DFT results

rock-salt LaSb [Fm-3m], neutral H interstitial, 32-atom cell, Sb-rich; optB88-vdW (remark: doubtful: it includes the strain energy of another functional's geometry); E_form 0.60 eV
hexagonal AlNiYb(10-10) surface [P-62m], d_slab = 11.4 Å; r²SCAN; work function Φ 2.87 eV
brownmillerite-type Al2Ca2O5, palladium substituting for calcium, 6.25% Pd substitution; HISS; calculated largest energy gap near the Fermi level 3.887 eV; calculated highest occupied to lowest unoccupied eigenvalue gap 3.887 eV; net spin magnetic moment per cell 2 μB; maximum local spin moment 1.458 μB
orthorhombic Ni3RhTa2 [Amm2]; HISS; volume per atom 13.4 A^3/atom
monoclinic Br4K2Sn(100) surface [C2/m], d_slab = 6.2 Å; r2SCAN+SOC (remark: doubtful: it includes the strain energy of another functional's geometry); surface energy per unit area 0.17 J m-2
tetragonal Cr4Fe5(110) surface [I4/mmm], d_slab = 11.8 Å; PET-OMat-S (machine-learned potential); surface energy per unit area 2.95 J m-2
orthorhombic ClKORb2(110) surface [Cmcm], d_slab = 3.9 Å; optPBE-vdW; electron affinity (EA) 1.80 eV
MnAl6Si2 [P-62m], (10-10) surface, 5.9 Å film; optB86b-vdW; work function Φ 4.26 eV
LaRhGa6 [P4/mmm]; r²SCAN; lattice parameter a 4.309 Å; c lattice constant 8.056 Å
Y3Sc2InN6 [Cmmm], (010) surface, 21.3 Å film; GGA-PBEsol; calculated band gap E_g 0.35 eV
Co5Ni4Ag3 [Cm]; MACE-MPA-0 (machine-learned potential); θ_D from the mean sound velocity 313.1 K
monoclinic AuPd8Y3 [Cm], silver substituting for palladium (site 4 of 4), substituted fraction x = 1/24; AM05 (remark: doubtful: it includes the strain energy of another functional's geometry); ΔE_sub 0.62 eV
V2CdBr6 [C2/m], sheet, 2 layers; r2SCAN+D3(BJ)-ATM (remark: not the ground state); electron affinity (EA) 3.27 eV
orthorhombic Au4I8InK2Tl [P222]; r²SCAN (remark: doubtful); electron band mass 1.00 m0
monoclinic MnS6Ta2 [C2/m], two-dimensional structure, 1 monolayer; HSEsol; net spin moment 0.11 μ_B/atom
rhombohedral PtRu6(0001) surface [R-3m], d_slab = 15.4 Å; HSE (remark: doubtful: it includes the strain energy of another functional's geometry); surface energy per unit area 2.64 J m-2
monoclinic AuBaSbSe3 [P2_1/m]; OFR2; mean density of states in a window of roughly ±0.4 eV centred on E_F 0.109 states/eV per atom
B3N2As [R32]; DFT-LDA; elastic stiffness constant C13 6.64 GPa; elastic stiffness constant C33 22.50 GPa; elastic stiffness constant C44 1.56 GPa; Poisson's ratio ν_H in the Hill approximation 0.225
hexagonal Cu4PtSr [P-6m2], palladium substituting for copper (6-fold site), substituted fraction x = 1/24; r²SCAN; lattice parameter a 5.250 Å; c lattice constant 4.106 Å; mean dopant-site bond length (CN = 6) 2.566 Å; change in cell volume per atom 0.614 %
tetragonal In4SrY3 [P4/mmm]; r²SCAN; lattice parameter a 5.397 Å; c lattice constant 7.656 Å
Ti10NiSnSb4 [C2], neutral Ti-on-Sb antisite, 32-atom cell, from the pure elements; PET-OMat-S (machine-learned potential); E_form 2.07 eV
tetragonal MgNi2P2(100) surface [I4/mmm], d_slab = 11.5 Å; GGA-PBEsol; mean density of states in a window of roughly ±0.2 eV centred on E_F 0.431 states/eV per atom
BaCa4Zn [P4/mmm]; PET-OMAD-S (machine-learned potential); elastic stiffness constant C44 13.32 GPa; Poisson's ratio ν_H in the Hill approximation 0.245; longitudinal wave speed c_L in a polycrystal 3.480 km/s; transverse acoustic velocity v_T in polycrystalline form 2.023 km/s; θ_D from the mean sound velocity 200.5 K
La3Ga3Ge [Imm2], (010) surface, 11.1 Å film; SevenNet-0 (machine-learned potential); surface energy per unit area 0.85 J m-2
SiSn [C2], (100) surface, 8.5 Å film, hydrogen-capped; vdW-DF3-opt1; electron affinity (EA) 3.46 eV
hexagonal Ga2Pd4ScZr [P-6m2], neutral zirconium vacancy, supercell size: 32 atoms, reference: pure elements; PET-MAD-S 1.6 (machine-learned potential); E_form 3.57 eV
tetragonal IrPb4 [P4/nbm]; r²SCAN; theoretical density 12.67 g/cc; mean distance to the closest neighbouring atom 2.879 Å; lattice parameter a 6.666 Å; c lattice constant 6.021 Å; average distance between Pb and its 2 nearest neighbours 2.879 Å
cubic Mn4RhTa [F-43m], chromium substituting for manganese, substituted fraction x = 1/16; r²SCAN (remark: doubtful: the average over energy may be far from the value at the Fermi level itself, and can even change the other way); mean density of states in a window of roughly ±0.4 eV centred on E_F 1.081 states/eV per atom
rhombohedral B2BaHfO6 [R-3], scandium substituting for hafnium, substituted fraction x = 1/4; HSE; calculated largest energy gap near the Fermi level 5.994 eV; calculated highest occupied to lowest unoccupied eigenvalue gap 0.164 eV; net spin magnetic moment per cell 0.999 μB; maximum local spin moment 0.100 μB
tetragonal Al8In [I4/mmm]; WC (remark: doubtful); mean density of states in a window of roughly ±0.4 eV centred on E_F 0.441 states/eV per atom
trigonal Ba3CaFe2O9 [P-3m1]; PBEsol+U (remark: doubtful: the result may have an error that comes from the set-up or the analysis); calculated largest energy gap near the Fermi level 1.107 eV
monoclinic HOSeY(100) surface [P2_1/m], d_slab = 15.4 Å; GGA-PBEsol; calculated lowest direct bandgap 2.526 eV